Computed values

Compound & Case & Method & Remark & Result \\
\hline
O vacancy close to the Si(111)/SiO₂ interface & 1.0 Å into the amorphous SiO2 from interface 2, at a site bonded to 2 Si & r²SCAN & one site in one model; one charge is only metastable; not converged with the cell's size; the same calculation in HSE06 missed its lab check & Et − Ev (+2/+1), Si -0.30 eV; Et − Ev (+2/0), Si -1.35 eV \\
vacant Si site near the boundary between Si₃N₄ and a Si(001) substrate & 9.3 Å into the Si from interface 2, at a site bonded to 4 Si & TASK & one site in one model; a nearby site is lower; a lower state of another sort isn't counted; the defect moves or rebonds away from this site; the same calculation in HSE06 missed its lab check & Et − Ev (0/-1), Si 0.54 eV; Et − Ev (-1/-2), Si 0.74 eV \\